G0W0 with spin-orbit coupling gives magnetoplumbite-type PbAl₁₂O₁₉ a theoretical E_gap of 6.2 eV.
r2SCAN+D4 gives Lu₃SeS in P4/nmm, #129 a V/N of 23 Å3/atom.
r2SCAN predicts that interstitial H (Hᵢ) in La₇Pd₃ in P6₃mc, #186 has a binding energy of a single interstitial H atom of 0.85 eV, a relaxation volume of one H interstitial of 6.1 Å3 and a change in total magnetization of the cell upon insertion of one H atom of 0.00 μ_B.
r2SCAN gives SrZrTiO₅ in C2/c, #15 a bulk elastic modulus of 97 GPa.
r2SCAN+rVV10 gives HgTi4Se8I in R3m a V/N of 34 Å3/atom.
r2SCAN gives Ca₃Pd₄Pb₁₃ in Pmma, #51 a shear modulus G of 15 GPa and an E of 41 GPa.
r2SCAN predicts that Zr3CoSi3 in Pnma has a magnetic moment of 0.0 Bohr magnetons per atom.
HSE06 gives Sr₁₁P₆O₂ in Ibam, #72 a theoretical smallest direct band-gap energy E_g,dir of 2.19 eV.
r2SCAN+rVV10 gives CsZn₅GaS₇ in Pmn2₁, #31 an E_f of -1.0 eV atom⁻¹.
r2SCAN gives NaGaSiO₄(101̄1) in R3, #146 a surface energy γ of 1.2 J/m2.
r2SCAN gives LaYAl₂O₆ in P2₁/m, #11 a shear modulus G of 123 GPa and an E of 306 GPa.
r2SCAN gives YCo₃Ge₂ in P6/mmm, #191 a V/N of 14 Å3/atom.
r2SCAN predicts that Ba4La2Cu4Ta2O17 in P4/mmm has a shear modulus G of 84 GPa and an E of 212 GPa.
r2SCAN gives the (001) surface of BaSrRu2Rh2As4 in P-4m2 a surface energy γ of 0.7 J/m2.
r2SCAN gives Hg₄Hf₅N₄ in P6₃/mmc, #194 a magnetic moment of 0.0 Bohr magnetons per atom.
r2SCAN+U predicts that BaNi₂V₂O₈(0001) in R3̄, #148 has a surface energy γ of 0.6 J/m2.